## Ba(BrO3)2 [Fdd2]
r2SCAN shifted to the HSE06 gap results
refractive index at long wavelengths: 1.74
electronic permittivity: 3.03
refractive index at 589 nm: 1.77
birefringence at long wavelengths: 0.093
birefringence at 589 nm: 0.100
Abbe number: 40

## NaTlCaCl4 [Imma, orthorhombic]
r2SCAN shifted to the HSE06 gap + spin-orbit coupling results
refractive index at long wavelengths: 1.75
electronic permittivity: 3.07
refractive index at 589 nm: 1.79
birefringence at long wavelengths: 0.018
birefringence at 589 nm: 0.022
Abbe number: 27

## Bi2OS2 [C2/m, monoclinic]
r2SCAN+rVV10 shifted to the HSE06 gap results
refractive index at long wavelengths: 2.95
electronic permittivity: 8.71
refractive index at 589 nm: 3.37
birefringence at long wavelengths: 0.172
birefringence at 589 nm: 0.270
onset of direct absorption at 1 per μm: 2.17 eV

## Cs3HSe2O8 [C2/c, monoclinic]
r2SCAN shifted to the HSE06 gap results
refractive index at long wavelengths: 1.62
electronic permittivity: 2.62
refractive index at 589 nm: 1.63
birefringence at long wavelengths: 0.041
birefringence at 589 nm: 0.043
Abbe number: 59

## Bi2MgHfO6 [P2_1/c, monoclinic]
r2SCAN shifted to the HSE06 gap + spin-orbit coupling results
refractive index at long wavelengths: 2.40
electronic permittivity: 5.76
refractive index at 589 nm: 2.52
birefringence at long wavelengths: 0.071
birefringence at 589 nm: 0.080
Abbe number: 15

## Ag2InGaO4 [P-3m1]
r2SCAN shifted to the HSE06 gap results
refractive index at long wavelengths: 2.20
electronic permittivity: 4.82
refractive index at 589 nm: 2.28
birefringence at long wavelengths: 0.082
birefringence at 589 nm: 0.107
onset of direct absorption at 1 per μm: 3.72 eV

## Rb6Te2O9 [C2/c]
r2SCAN shifted to the HSE06 gap results
refractive index at long wavelengths: 1.66
electronic permittivity: 2.75
refractive index at 589 nm: 1.68
birefringence at long wavelengths: 0.017
birefringence at 589 nm: 0.019
Abbe number: 34

## (NH4)2Ni(H2P2O7)2·2H2O [P-1, triclinic]
r2SCAN+U+rVV10 shifted to the HSE06 gap results
refractive index at long wavelengths: 1.55
electronic permittivity: 2.41
refractive index at 589 nm: 1.56
birefringence at long wavelengths: 0.044
birefringence at 589 nm: 0.045
Abbe number: 81

## moschelite (HgI)
r2SCAN+rVV10 shifted to the HSE06 gap results
refractive index at long wavelengths: 2.75
electronic permittivity: 7.56
refractive index at 589 nm: 3.19
birefringence at long wavelengths: 1.020
birefringence at 589 nm: 1.631
onset of direct absorption at 1 per μm: 2.63 eV

## Na2PbGeCl6 [R3]
r2SCAN shifted to the HSE06 gap + spin-orbit coupling results
refractive index at long wavelengths: 1.91
electronic permittivity: 3.65
refractive index at 589 nm: 1.98
birefringence at long wavelengths: 0.007
birefringence at 589 nm: 0.010
Abbe number: 17

## Sb3PoO9 [Cmcm, orthorhombic]
r2SCAN shifted to the HSE06 gap results
refractive index at long wavelengths: 2.16
electronic permittivity: 4.65
refractive index at 589 nm: 2.75
birefringence at long wavelengths: 0.217
birefringence at 589 nm: 0.552
onset of direct absorption at 1 per μm: 1.92 eV

## Na3Ag3P2 [R-3m]
r2SCAN shifted to the HSE06 gap results
refractive index at long wavelengths: 3.28
electronic permittivity: 10.8
refractive index at 589 nm: 4.07
birefringence at long wavelengths: 0.585
birefringence at 589 nm: 1.052
onset of direct absorption at 1 per μm: 1.09 eV

## TlRhCl6 [C2]
r2SCAN+rVV10 shifted to the HSE06 gap results
refractive index at long wavelengths: 2.15
electronic permittivity: 4.64
refractive index at 589 nm: 2.29
birefringence at long wavelengths: 0.152
birefringence at 589 nm: 0.223
Abbe number: 9.1

## FeV2S4 [P1, triclinic]
r2SCAN shifted to the HSE06 gap results
refractive index at long wavelengths: 3.84
electronic permittivity: 14.7
refractive index at 589 nm: 3.58
birefringence at long wavelengths: 0.533
birefringence at 589 nm: 0.666
onset of direct absorption at 1 per μm: 1.30 eV

## LiVCl2F4 [I4/mmm, tetragonal]
r2SCAN+rVV10 shifted to the HSE06 gap results
refractive index at long wavelengths: 2.05
electronic permittivity: 4.20
refractive index at 589 nm: 2.54
birefringence at long wavelengths: 0.698
birefringence at 589 nm: 1.508
onset of direct absorption at 1 per μm: 2.29 eV

## Zn3Mn9O16 [P-4m2, tetragonal]
r2SCAN+U shifted to the HSE06 gap results
refractive index at long wavelengths: 2.13
electronic permittivity: 4.54
refractive index at 589 nm: 2.22
birefringence at long wavelengths: 0.289
birefringence at 589 nm: 0.309
Abbe number: 14

## Sr2NiPdO5 [Cmc2_1, orthorhombic]
r2SCAN+U shifted to the HSE06 gap results
refractive index at long wavelengths: 2.36
electronic permittivity: 5.58
refractive index at 589 nm: 2.62
birefringence at long wavelengths: 0.253
birefringence at 589 nm: 0.331
onset of direct absorption at 1 per μm: 1.92 eV

## LiAc(CO3)2 [C2/c, monoclinic]
r2SCAN shifted to the HSE06 gap results
refractive index at long wavelengths: 1.68
electronic permittivity: 2.82
refractive index at 589 nm: 1.70
birefringence at long wavelengths: 0.139
birefringence at 589 nm: 0.145
Abbe number: 66

## CsNaCd3O4 [Cm]
r2SCAN shifted to the HSE06 gap results
refractive index at long wavelengths: 2.02
electronic permittivity: 4.08
refractive index at 589 nm: 2.32
birefringence at long wavelengths: 0.073
birefringence at 589 nm: 0.254
onset of direct absorption at 1 per μm: 2.02 eV

## SrNb2V2O11 [Cm, monoclinic]
r2SCAN shifted to the HSE06 gap results
refractive index at long wavelengths: 2.10
electronic permittivity: 4.42
refractive index at 589 nm: 2.18
birefringence at long wavelengths: 0.010
birefringence at 589 nm: 0.020
Abbe number: 18

## PbRuF6 [P-1, triclinic]
r2SCAN shifted to the HSE06 gap results
refractive index at long wavelengths: 1.74
electronic permittivity: 3.04
refractive index at 589 nm: 1.83
birefringence at long wavelengths: 0.081
birefringence at 589 nm: 0.172
onset of direct absorption at 1 per μm: 2.32 eV

## ordered Ge0.5Si0.5S2 [I-4, tetragonal]
r2SCAN shifted to the HSE06 gap results
refractive index at long wavelengths: 2.30
electronic permittivity: 5.27
refractive index at 589 nm: 2.39
birefringence at long wavelengths: 0.066
birefringence at 589 nm: 0.064
Abbe number: 18

## SrAgAsO4 [Cmcm]
r2SCAN shifted to the HSE06 gap results
refractive index at long wavelengths: 1.80
electronic permittivity: 3.24
refractive index at 589 nm: 1.83
birefringence at long wavelengths: 0.051
birefringence at 589 nm: 0.058
Abbe number: 38

## Na2VSiO4(CO3) [P2_1/m, monoclinic]
r2SCAN+U shifted to the HSE06 gap results
refractive index at long wavelengths: 1.69
electronic permittivity: 2.86
refractive index at 589 nm: 1.73
birefringence at long wavelengths: 0.074
birefringence at 589 nm: 0.074
Abbe number: 18

## Rb2La2PuO6 [C2/m, monoclinic]
r2SCAN shifted to the HSE06 gap results
refractive index at long wavelengths: 1.79
electronic permittivity: 3.21
refractive index at 589 nm: 1.82
birefringence at long wavelengths: 0.134
birefringence at 589 nm: 0.146
Abbe number: 38

## Sr2AlO3F [P4/nmm, tetragonal]
r2SCAN shifted to the HSE06 gap results
refractive index at long wavelengths: 1.73
electronic permittivity: 3.00
refractive index at 589 nm: 1.75
birefringence at long wavelengths: 0.018
birefringence at 589 nm: 0.019
Abbe number: 60

## RbFeS2 [Immm]
r2SCAN+rVV10 shifted to the HSE06 gap results
refractive index at long wavelengths: 2.25
electronic permittivity: 5.08
refractive index at 589 nm: 2.49
birefringence at long wavelengths: 0.298
birefringence at 589 nm: 0.397
onset of direct absorption at 1 per μm: 2.60 eV

## Ba3CaPa2O9 [P-3m1, trigonal]
r2SCAN shifted to the HSE06 gap + spin-orbit coupling results
refractive index at long wavelengths: 1.92
electronic permittivity: 3.69
refractive index at 589 nm: 1.95
birefringence at long wavelengths: 0.012
birefringence at 589 nm: 0.014
Abbe number: 43

## InSnBr2Cl [Imm2, orthorhombic]
r2SCAN+rVV10 shifted to the HSE06 gap results
refractive index at long wavelengths: 2.65
electronic permittivity: 7.00
refractive index at 589 nm: 2.77
birefringence at long wavelengths: 0.391
birefringence at 589 nm: 0.186
onset of direct absorption at 1 per μm: 1.09 eV

## Ac2PuO6 [Pnnm, orthorhombic]
r2SCAN shifted to the HSE06 gap results
refractive index at long wavelengths: 1.89
electronic permittivity: 3.59
refractive index at 589 nm: 1.94
birefringence at long wavelengths: 0.071
birefringence at 589 nm: 0.073
Abbe number: 25

## Rb3LiOsO4 [C2/c, monoclinic]
r2SCAN shifted to the HSE06 gap results
refractive index at long wavelengths: 1.88
electronic permittivity: 3.55
refractive index at 589 nm: 1.96
birefringence at long wavelengths: 0.100
birefringence at 589 nm: 0.099
onset of direct absorption at 1 per μm: 2.21 eV

## PdAsO4 [C2/c]
r2SCAN shifted to the HSE06 gap results
refractive index at long wavelengths: 2.31
electronic permittivity: 5.35
refractive index at 589 nm: 3.00
birefringence at long wavelengths: 0.652
birefringence at 589 nm: 1.481
onset of direct absorption at 1 per μm: 1.63 eV